First-principles data

## wurtzite AlN in P63mc, Re on Al's site, charge 0
DFT (r2SCAN) results
Bader charge of N (mean over 2 atoms 3.6 Å from the defect's centre): -2.40 e
Bader charge of Al (one atom 4.5 Å from the defect's centre): 2.40 e

## SiF(OH)2 → SiF(OH) + OH (gas phase)
r2SCAN-D4//ωB97X-D3(BJ) results
remark: not checked against measurements
bond dissociation energy at 0 K: 3.61 eV

## reaction Mo((CH3)3CNH)((CH3)3CN)(NH2)* → Mo((CH3)3CNH2)((CH3)3CN)(NH)* on Mo/N-terminated β-Mo2N(001)
optB88-vdW//rev-vdW-DF2 results
remark: the same calculation in rev-vdW-DF2 missed its lab check; the program warned about an electronic state
activation barrier from the adsorbed reactant: 1.49 eV

## SiH4* → SiH3* + H* on Mo(110) already carrying 5.3 × 10¹⁴ Cl adatoms/cm², 1.12 nm² cell
rev-vdW-DF2 results
remark: this method missed its lab check on clean surfaces' barriers; the layer rearranges into a higher form than its reference, and a lower one may exist; the clean surface's value is doubtful
energy of the transition state less that on the clean surface, both relative to the gas: 0.84 eV

## Zr2Ir in I4/mcm, tetragonal, r2SCAN structure
r2SCAN + Boltzmann transport with a constant mean free path results
remark: this method missed its lab check; the lattice has imaginary phonons at 295 K in one or more functionals; the mean Hall coefficient's sign depends on the scattering that is assumed; the bands' parts of the mean Hall coefficient nearly cancel, so unequal scattering could change even its sign
ordinary weak-field Hall coefficient at 295 K (negative if electron-like) (field along a): -0.224 ×10⁻¹⁰ m³/C
ordinary weak-field Hall coefficient at 295 K (negative if electron-like) (field along c): -1.86 ×10⁻¹⁰ m³/C
ordinary weak-field Hall coefficient at 295 K (negative if electron-like) (averaged over directions): -0.770 ×10⁻¹⁰ m³/C

## polar Pca2₁ HfO2 containing Al on 6.25% of cation sites together with compensating O-site vacancies on 1.56% of O sites, (111) film at 0% biaxial strain, one quasi-random Hf30Al2O63 cell
HSE06 on r2SCAN+rVV10 geometries results
remark: not checked against measurements
calculated band gap (counting any defect levels): 5.40 eV

## wurtzite BeO in P63mc, B on Be's site next to interstitial H, charge -2, C1 symmetry, local vibrational mode: the highest of 3, mainly a stretch of B-H
RPBE at r2SCAN's lattice results
harmonic wavenumber: 2939 cm-1

## the gas-phase reaction YCl2(OMe) → YCl2 + OMe
a collision-limit estimate on CCSD(T)//PBE0-D3(BJ) results
remark: not checked against measurements
log10 of an upper bound on the high-pressure rate constant in s⁻¹ (200 °C): -37.4
log10 of an upper bound on the high-pressure rate constant in s⁻¹ (300 °C): -27.8
log10 of an upper bound on the high-pressure rate constant in s⁻¹ (400 °C): -21.1